Relaxed structures from a DFT study of Ta on Si's site at the 30° Shockley partial in Si (Fd-3m)

They can include metastable forms and reference structures, such as a clean host or a free molecule. Learned potentials proposed many of the starting structures, and made any amorphous part.

The defect in the dipole's cell (Si575Ta, net moment 1 μB), relaxed in r2SCAN:
576
Lattice="20.5541 -18.8822 0.9265 19.5229 18.8822 -0.7957 0 0 15.3992" pbc="T T T"
Si 12.006 9.03 -0.314
Si 27.559 9.824 -0.267
Si 25.382 6.669 -0.176
Si 25.357 9.018 -0.185
Si 14.241 9.812 -0.2
Si 14.261 12.179 -0.179
Si 16.548 3.54 -0.084
Si 23.227 3.53 -0.072
Si 16.5 5.894 -0.15
Si 23.172 5.882 -0.125
Si 18.727 6.668 -0.122
Si 18.708 9.024 -0.138
Si 20.931 9.806 -0.134
Si 20.939 12.162 -0.105
Si 23.158 12.947 -0.132
Si 16.502 12.953 -0.115
Si 23.193 15.302 -0.067
Si 21.019 2.741 -0.046
Si 16.559 15.312 -0.042
Si 18.802 16.105 -0.018
Si 12.378 -0.409 0.14
Si 18.913 -0.393 0.083
Si 14.549 0.393 0.068
Si 21.118 0.387 0.063
Si 12.418 -2.776 0.265
Si 25.758 -2.746 0.254
Si 28.09 -6.66 0.406
Si 10.284 -6.035 0.434
Si 10.281 -3.727 0.435
Si 30.329 -3.443 0.445
Si 30.325 -5.835 0.506
Si 8.045 -6.727 0.554
Si 5.878 -2.779 0.67
Si 32.6 -2.716 0.829
Si 5.954 -0.399 0.847
Si 3.789 0.397 0.934
Si 39.551 -0.41 1.065
Si 37.361 0.396 1.118
Si 4.071 2.747 1.151
Si 6.336 3.525 1.241
Si 32.82 -0.375 1.282
Si 6.383 5.89 1.317
Si 33.115 3.608 1.432
Si 33.132 5.947 1.477
Si 8.631 6.646 1.518
Si 28.699 6.716 1.607
Si 28.68 9.054 1.627
Si 10.885 9.841 1.579
Si 9.186 -0.625 1.716
Si 10.952 2.694 1.681
Si 30.906 2.874 1.651
Si 13.139 5.881 1.682
Si 26.504 5.895 1.737
Si 15.362 9.032 1.739
Si 13.175 3.518 1.763
Si 26.548 3.542 1.787
Si 19.843 5.881 1.811
Si 15.369 6.671 1.76
Si 22.06 6.664 1.801
Si 22.037 9.016 1.788
Si 17.593 9.81 1.785
Si 24.252 9.798 1.75
Si 24.253 12.146 1.775
Si 17.608 12.169 1.813
Si 19.837 12.952 1.829
Si 28.83 -0.378 1.944
Si 24.479 0.39 1.94
Si 24.35 2.744 1.852
Si 17.678 2.751 1.861
Si 19.897 3.527 1.868
Si 19.887 15.309 1.9
Si 22.113 16.104 1.882
Si 15.595 -0.397 2.041
Si 22.273 -0.401 1.978
Si 11.246 0.368 2.037
Si 17.798 0.401 2
Si 17.964 -16.117 2.094
Si 20.191 -15.322 2.075
Si 20.24 -12.965 2.146
Si 20.176 -3.532 2.114
Si 15.721 -2.75 2.126
Si 22.395 -2.753 2.12
Si 15.821 -12.157 2.201
Si 22.471 -12.184 2.163
Si 15.815 -9.808 2.225
Si 22.485 -9.821 2.187
Si 18.033 -9.026 2.188
Si 18.014 -6.672 2.179
Si 24.709 -6.68 2.227
Si 13.565 -5.903 2.239
Si 20.231 -5.888 2.171
Si 13.523 -3.55 2.19
Si 26.902 -3.527 2.221
Si 11.376 -9.065 2.341
Si 24.72 -9.042 2.253
Si 26.941 -5.891 2.304
Si 9.168 -2.885 2.327
Si 29.126 -2.705 2.301
Si 30.89 0.614 2.262
Si 29.212 -9.853 2.401
Si 11.371 -6.727 2.368
Si 31.452 -6.658 2.464
Si 6.941 -5.958 2.499
Si 6.961 -3.621 2.546
Si 33.701 -5.904 2.662
Si 33.745 -3.54 2.737
Si 7.256 0.362 2.697
Si 36.013 -2.774 2.816
Si 2.717 -0.41 2.857
Si 0.526 0.393 2.909
Si 36.289 -0.42 3.037
Si 34.125 0.382 3.13
Si 7.479 2.703 3.15
Si 34.198 2.763 3.307
Si 32.025 6.716 3.421
Si 9.749 3.432 3.536
Si 29.791 3.716 3.542
Si 9.756 5.824 3.478
Si 29.786 6.024 3.543
Si 11.997 9.031 3.534
Si 11.991 6.65 3.579
Si 27.579 9.809 3.583
Si 14.318 2.738 3.729
Si 27.653 2.768 3.714
Si 16.495 5.886 3.701
Si 23.183 5.882 3.723
Si 18.722 6.666 3.728
Si 25.393 6.673 3.671
Si 18.708 9.023 3.712
Si 25.367 9.023 3.664
Si 14.234 9.816 3.651
Si 20.931 9.807 3.716
Si 14.253 12.185 3.676
Si 20.945 12.164 3.743
Si 23.167 12.949 3.716
Si 16.496 12.955 3.741
Si 27.696 0.4 3.84
Si 21.028 2.742 3.802
Si 16.543 3.529 3.768
Si 23.235 3.528 3.776
Si 16.547 15.314 3.818
Si 23.215 15.307 3.779
Si 18.788 16.105 3.839
Si 18.951 -0.381 3.914
Si 25.524 -0.4 3.914
Si 14.438 0.388 3.949
Si 21.161 0.39 3.9
Si 21.277 -16.122 3.991
Si 23.527 -15.35 4.007
Si 16.882 -15.316 4.043
Si 16.843 -3.534 4.049
Si 19.046 -2.729 4.016
Si 12.225 -0.428 4.047
Si 16.915 -12.959 4.107
Si 23.592 -13.002 4.07
Si 19.136 -12.176 4.079
Si 19.133 -9.82 4.11
Si 14.688 -9.026 4.147
Si 21.353 -9.029 4.095
Si 21.348 -6.672 4.107
Si 16.895 -5.887 4.101
Si 23.575 -5.899 4.136
Si 23.523 -3.542 4.069
Si 12.413 -2.774 4.122
Si 25.744 -2.747 4.108
Si 25.824 -12.196 4.159
Si 12.491 -9.835 4.236
Si 25.867 -9.826 4.18
Si 14.685 -6.677 4.151
Si 28.101 -9.041 4.297
Si 28.094 -6.661 4.255
Si 10.242 -5.915 4.291
Si 10.223 -3.554 4.299
Si 30.344 -3.453 4.288
Si 8.044 -6.727 4.406
Si 30.332 -5.841 4.351
Si 5.918 -2.795 4.513
Si 6.133 -0.434 4.636
Si 32.628 -2.735 4.658
Si 3.925 0.385 4.743
Si 30.935 0.611 4.718
Si 32.985 -0.405 5.027
Si 39.492 -0.409 4.956
Si 37.298 0.393 5.021
Si 4.087 2.747 4.999
Si 6.349 3.515 5.076
Si 6.391 5.883 5.159
Si 33.132 3.612 5.252
Si 33.138 5.949 5.322
Si 30.932 2.864 5.372
Si 8.636 6.645 5.364
Si 10.881 9.843 5.431
Si 10.923 2.68 5.545
Si 13.129 5.87 5.534
Si 28.696 6.721 5.506
Si 28.684 9.057 5.504
Si 13.159 3.502 5.617
Si 26.542 3.546 5.639
Si 26.5 5.898 5.594
Si 15.362 6.663 5.609
Si 22.063 6.663 5.646
Si 15.358 9.025 5.585
Si 22.037 9.015 5.636
Si 17.591 9.805 5.633
Si 24.252 9.796 5.599
Si 24.249 12.144 5.629
Si 28.987 -0.359 5.693
Si 17.684 2.749 5.71
Si 24.345 2.745 5.71
Si 19.901 3.528 5.715
Si 19.846 5.882 5.658
Si 17.611 12.164 5.659
Si 19.841 12.951 5.676
Si 19.894 15.308 5.743
Si 22.122 16.105 5.723
Si 15.631 -0.398 5.846
Si 17.826 0.398 5.824
Si 24.444 0.391 5.834
Si 20.183 -15.324 5.93
Si 22.552 -9.882 5.935
Si 22.248 -0.403 5.858
Si 17.953 -16.12 5.952
Si 20.241 -12.968 5.991
Si 15.824 -12.153 6.045
Si 22.487 -12.227 5.988
Si 17.992 -9.02 6.016
Si 17.999 -6.667 6.03
Si 20.203 -5.852 5.996
Si 13.531 -3.554 6.04
Si 20.159 -3.505 5.951
Si 15.728 -2.751 5.968
Si 22.389 -2.756 5.975
Si 11.089 0.348 5.987
Si 15.787 -9.803 6.059
Si 24.755 -9.039 6.096
Si 24.713 -6.676 6.073
Si 13.572 -5.907 6.083
Si 26.948 -5.882 6.15
Si 26.918 -3.512 6.066
Si 29.154 -2.691 6.136
Si 11.383 -9.067 6.171
Si 11.376 -6.731 6.17
Si 29.21 -9.854 6.253
Si 31.447 -6.656 6.319
Si 9.143 -2.875 6.305
Si 6.935 -5.961 6.354
Si 6.943 -3.624 6.424
Si 33.692 -5.897 6.521
Si 33.73 -3.529 6.603
Si 35.993 -2.765 6.677
Si 2.778 -0.408 6.655
Si 0.586 0.397 6.72
Si 7.091 0.391 6.651
Si 36.152 -0.401 6.934
Si 9.142 -0.623 6.96
Si 33.942 0.416 7.042
Si 7.45 2.721 7.021
Si 34.153 2.777 7.164
Si 9.749 5.829 7.332
Si 32.03 6.717 7.27
Si 9.734 3.441 7.393
Si 29.852 3.545 7.379
Si 29.831 5.906 7.386
Si 11.987 6.65 7.429
Si 11.998 9.03 7.383
Si 27.565 9.824 7.434
Si 16.501 5.891 7.549
Si 25.383 6.669 7.523
Si 25.361 9.018 7.514
Si 14.236 9.811 7.498
Si 14.26 12.178 7.52
Si 27.853 0.421 7.633
Si 14.331 2.738 7.575
Si 27.662 2.767 7.556
Si 16.55 3.535 7.615
Si 23.227 3.53 7.628
Si 23.173 5.882 7.574
Si 18.727 6.668 7.577
Si 18.708 9.024 7.562
Si 20.931 9.806 7.565
Si 20.939 12.162 7.594
Si 23.159 12.947 7.568
Si 16.502 12.953 7.584
Si 23.193 15.303 7.633
Si 25.639 -0.391 7.732
Si 21.019 2.741 7.653
Si 16.559 15.312 7.658
Si 18.801 16.106 7.682
Si 21.291 -16.116 7.836
Si 12.379 -0.41 7.839
Si 18.912 -0.391 7.782
Si 14.551 0.391 7.767
Si 21.118 0.387 7.762
Si 16.855 -15.329 7.896
Si 23.534 -15.331 7.859
Si 23.593 -12.973 7.931
Si 19.126 -12.204 7.928
Si 21.33 -6.524 7.95
Si 16.836 -3.532 7.904
Si 23.54 -3.529 7.92
Si 19.042 -2.741 7.881
Si 16.899 -12.974 7.957
Si 25.832 -12.199 8.006
Si 19.011 -9.855 7.958
Si 25.86 -9.831 8.041
Si 14.699 -9.03 8.011
Ta 21.379 -9.027 7.973
Si 14.677 -6.68 8.007
Si 16.886 -5.885 7.956
Si 23.603 -5.888 7.991
Si 12.421 -2.778 7.965
Si 25.765 -2.739 7.955
Si 12.488 -9.819 8.093
Si 28.089 -6.661 8.106
Si 10.286 -6.035 8.134
Si 10.283 -3.727 8.135
Si 30.329 -3.444 8.145
Si 28.094 -9.043 8.152
Si 30.324 -5.836 8.205
Si 8.047 -6.727 8.254
Si 5.877 -2.776 8.37
Si 32.599 -2.717 8.529
Si 5.953 -0.396 8.548
Si 3.788 0.404 8.639
Si 39.551 -0.409 8.765
Si 37.361 0.397 8.818
Si 4.067 2.757 8.862
Si 6.335 3.526 8.944
Si 32.819 -0.376 8.983
Si 6.383 5.891 9.021
Si 33.115 3.609 9.132
Si 33.134 5.948 9.177
Si 8.631 6.647 9.22
Si 28.7 6.717 9.307
Si 28.685 9.055 9.33
Si 10.883 9.841 9.28
Si 9.186 -0.625 9.415
Si 10.951 2.694 9.38
Si 30.906 2.875 9.351
Si 13.138 5.881 9.381
Si 26.505 5.896 9.436
Si 15.359 9.032 9.437
Si 24.253 9.798 9.449
Si 13.174 3.518 9.462
Si 26.549 3.543 9.487
Si 19.843 5.881 9.511
Si 15.368 6.67 9.459
Si 22.061 6.663 9.5
Si 22.038 9.016 9.487
Si 17.591 9.81 9.483
Si 24.254 12.146 9.474
Si 17.607 12.169 9.512
Si 19.837 12.952 9.528
Si 28.831 -0.376 9.643
Si 24.48 0.392 9.64
Si 17.679 2.748 9.563
Si 24.351 2.746 9.552
Si 19.898 3.527 9.568
Si 19.886 15.309 9.6
Si 22.112 16.104 9.582
Si 15.595 -0.397 9.742
Si 22.274 -0.399 9.678
Si 11.246 0.368 9.736
Si 17.799 0.397 9.705
Si 17.965 -16.116 9.793
Si 20.192 -15.318 9.776
Si 20.244 -12.959 9.849
Si 20.162 -3.498 9.833
Si 15.722 -2.75 9.829
Si 22.393 -2.751 9.823
Si 15.822 -12.154 9.901
Si 22.486 -12.208 9.869
Si 15.795 -9.803 9.939
Si 18.003 -9.014 9.91
Si 18.007 -6.661 9.88
Si 24.718 -6.683 9.936
Si 13.567 -5.904 9.942
Si 20.211 -5.842 9.896
Si 13.525 -3.551 9.892
Si 26.906 -3.525 9.922
Si 22.586 -9.857 10.006
Si 11.383 -9.065 10.047
Si 24.787 -9.045 9.985
Si 26.946 -5.889 10.006
Si 9.169 -2.885 10.026
Si 29.129 -2.702 10.002
Si 30.891 0.616 9.963
Si 29.211 -9.852 10.107
Si 11.372 -6.727 10.07
Si 31.452 -6.658 10.164
Si 6.942 -5.958 10.198
Si 6.961 -3.62 10.245
Si 33.701 -5.904 10.362
Si 33.745 -3.539 10.437
Si 7.257 0.363 10.397
Si 36.013 -2.773 10.516
Si 2.717 -0.409 10.558
Si 0.526 0.397 10.61
Si 36.29 -0.418 10.737
Si 34.125 0.383 10.829
Si 7.48 2.703 10.851
Si 34.199 2.765 11.006
Si 32.027 6.717 11.122
Si 9.749 3.432 11.236
Si 29.791 3.717 11.243
Si 9.757 5.824 11.178
Si 29.787 6.025 11.243
Si 11.998 9.031 11.235
Si 11.991 6.65 11.279
Si 27.58 9.809 11.283
Si 14.318 2.738 11.428
Si 27.653 2.769 11.414
Si 16.495 5.886 11.4
Si 23.183 5.882 11.422
Si 18.722 6.666 11.427
Si 25.393 6.673 11.37
Si 18.707 9.023 11.41
Si 25.367 9.023 11.363
Si 14.235 9.816 11.351
Si 20.93 9.807 11.414
Si 14.254 12.185 11.375
Si 20.945 12.164 11.441
Si 23.167 12.948 11.414
Si 16.496 12.955 11.44
Si 27.697 0.402 11.54
Si 21.028 2.744 11.502
Si 16.543 3.529 11.468
Si 23.236 3.529 11.476
Si 16.547 15.314 11.517
Si 23.215 15.305 11.477
Si 18.787 16.105 11.539
Si 18.951 -0.377 11.627
Si 25.525 -0.398 11.614
Si 14.438 0.388 11.649
Si 21.161 0.391 11.601
Si 21.277 -16.118 11.694
Si 16.883 -15.313 11.742
Si 23.525 -15.337 11.725
Si 19.045 -2.724 11.743
Si 12.226 -0.428 11.746
Si 16.918 -12.956 11.807
Si 23.589 -12.983 11.8
Si 19.138 -12.171 11.78
Si 19.145 -9.815 11.806
Si 21.364 -9.021 11.835
Si 21.35 -6.665 11.803
Si 16.897 -5.886 11.807
Si 23.578 -5.896 11.837
Si 16.844 -3.533 11.755
Si 23.526 -3.54 11.769
Si 12.414 -2.774 11.822
Si 25.746 -2.745 11.808
Si 25.828 -12.192 11.865
Si 12.495 -9.834 11.948
Si 25.894 -9.824 11.914
Si 14.694 -9.025 11.872
Si 14.687 -6.676 11.857
Si 28.119 -9.04 12.018
Si 28.101 -6.66 11.957
Si 10.242 -5.915 11.991
Si 10.224 -3.554 11.998
Si 30.347 -3.45 11.989
Si 8.044 -6.727 12.106
Si 30.336 -5.838 12.052
Si 5.918 -2.796 12.212
Si 6.134 -0.435 12.335
Si 32.63 -2.733 12.359
Si 3.926 0.384 12.445
Si 30.936 0.612 12.418
Si 32.987 -0.402 12.728
Si 39.492 -0.408 12.655
Si 37.299 0.396 12.721
Si 4.089 2.745 12.706
Si 6.35 3.515 12.779
Si 6.392 5.883 12.863
Si 33.133 3.613 12.953
Si 33.14 5.95 13.022
Si 30.933 2.864 13.073
Si 8.637 6.644 13.067
Si 10.89 9.843 13.138
Si 10.924 2.68 13.244
Si 13.129 5.87 13.234
Si 28.696 6.721 13.206
Si 28.681 9.057 13.206
Si 13.159 3.503 13.316
Si 26.542 3.546 13.339
Si 26.499 5.898 13.294
Si 15.362 6.663 13.309
Si 22.062 6.663 13.346
Si 15.359 9.026 13.285
Si 22.036 9.016 13.335
Si 17.592 9.805 13.332
Si 24.25 9.796 13.298
Si 24.248 12.144 13.328
Si 28.988 -0.358 13.393
Si 24.345 2.745 13.41
Si 17.682 2.754 13.412
Si 19.9 3.529 13.415
Si 19.846 5.883 13.358
Si 17.611 12.164 13.359
Si 19.841 12.95 13.375
Si 19.893 15.307 13.442
Si 22.122 16.101 13.421
Si 15.63 -0.397 13.547
Si 17.823 0.405 13.531
Si 24.444 0.391 13.535
Si 20.183 -15.319 13.632
Si 22.247 -0.401 13.557
Si 17.954 -16.116 13.652
Si 20.237 -12.96 13.699
Si 15.826 -12.153 13.746
Si 22.468 -12.174 13.712
Si 18.038 -9.025 13.738
Si 18.013 -6.671 13.731
Si 20.229 -5.886 13.723
Si 13.53 -3.554 13.741
Si 20.172 -3.53 13.668
Si 15.727 -2.75 13.672
Si 22.39 -2.754 13.674
Si 11.089 0.348 13.686
Si 15.82 -9.805 13.776
Si 22.49 -9.811 13.754
Si 24.728 -9.034 13.801
Si 24.718 -6.67 13.776
Si 13.571 -5.906 13.786
Si 26.953 -5.879 13.85
Si 26.919 -3.511 13.766
Si 29.155 -2.69 13.836
Si 11.378 -9.067 13.875
Si 11.375 -6.731 13.872
Si 29.223 -9.855 13.965
Si 31.45 -6.656 14.02
Si 9.142 -2.875 14.004
Si 6.934 -5.962 14.053
Si 6.943 -3.625 14.123
Si 33.694 -5.896 14.221
Si 33.732 -3.528 14.303
Si 35.994 -2.765 14.377
Si 2.777 -0.414 14.353
Si 0.586 0.396 14.419
Si 7.092 0.39 14.35
Si 36.153 -0.4 14.633
Si 9.142 -0.623 14.66
Si 33.945 0.421 14.742
Si 7.453 2.719 14.721
Si 34.159 2.783 14.864
Si 9.752 5.828 15.032
Si 32.029 6.716 14.97
Si 9.736 3.44 15.093
Si 29.851 3.544 15.078
Si 29.83 5.905 15.085
Si 11.989 6.65 15.13
Si 27.85 0.419 15.333
Si 14.331 2.739 15.274
Si 27.66 2.764 15.256
Si 25.637 -0.396 15.432
Si 21.29 -16.118 15.535
Si 16.862 -15.317 15.597
Si 23.531 -15.327 15.559
Si 23.583 -12.965 15.633
Si 19.132 -12.174 15.632
Si 16.839 -3.536 15.604
Si 23.532 -3.536 15.616
Si 19.046 -2.747 15.581
Si 16.909 -12.959 15.659
Si 25.826 -12.195 15.705
Si 19.143 -9.816 15.66
Si 25.848 -9.826 15.737
Si 14.703 -9.032 15.71
Si 21.368 -9.03 15.667
Si 14.68 -6.682 15.706
Si 21.354 -6.672 15.653
Si 16.892 -5.891 15.655
Si 23.582 -5.894 15.684
Si 12.49 -9.819 15.791
Si 28.088 -9.041 15.852
